First-principles data

At the r²SCAN+SOC level, a Ti₃Ru(110) slab (P4/mmm) (thickness t = 4.3 Å) shows a surface energy σ of 2.02 J/m². According to DFT (LDA), a HfPtPd₂(001) slab (Cmcm) (thickness t = 6.9 Å) has an E_vac − E_F of 5.22 eV. According to DFT (LDA), a Te(S) center (next to 3 Sn) in HfSn₃S₂Se₆ (Pm) (1/8 substitution) (remark: doubtful: it includes the strain energy of another functional's geometry) has a substitutional energy of 0.71 eV. According to DFT-PBEsol, the (010) surface of Mg5Rh6Te (Cmmm) (19.7 Å film) has a surface energy σ of 1.77 J/m². According to MS-PBEl, Pd5SnSe2 (I4/mmm) has a DOS near E_F (about ±0.4 eV) of 0.442 states/eV per atom. At the DFT-PBEsol level, a V(C)⁰ center (site 1 of 2) in Ti₅Ru₂C₃ (R3̄m) (40 atoms per supercell, pure elements as reference) shows a formation energy of 1.64 eV. According to DFT-PBEsol, HgAs2 (P-3m1) has a lattice parameter along the a axis of 3.702 Å and a cell length c of 5.619 Å. At the SevenNet-0 (machine-learned potential) level, Mg4SiGeO8 (Pmc21) shows a v_t (polycrystal) of 4.277 km s⁻¹ and a θ_D from the mean sound velocity of 636.2 K. According to DFT (r2SCAN), BaNbP₂O₈ (P3̄m1) has a ΔH_f of -2.76 eV per atom. According to PET-OMat-S (machine-learned potential), YNi₄Sn₆ (I4̄2m) has an elastic stiffness c44 of 26.85 GPa, a polycrystalline Poisson's ratio ν (Hill average) of 0.325, a longitudinal sound velocity v_l (polycrystalline) of 4.001 km s⁻¹, a v_t (polycrystal) of 2.037 km s⁻¹ and a θ_D from the mean sound velocity of 250.9 K. According to DFT-PBEsol, an I(S) center (3-fold site) in AgPbAsS₃ (P2₁/c) (1/12 substitution) has a substitutional energy of 0.36 eV. At the AM05 level, a V(S)⁰ center (2-fold site) in MnBi₂GeS₆ (R3) (30 atoms per supercell, pure elements as reference) (remark: not the ground state; doubtful: it includes the strain energy of another functional's geometry) shows a formation energy of 1.66 eV.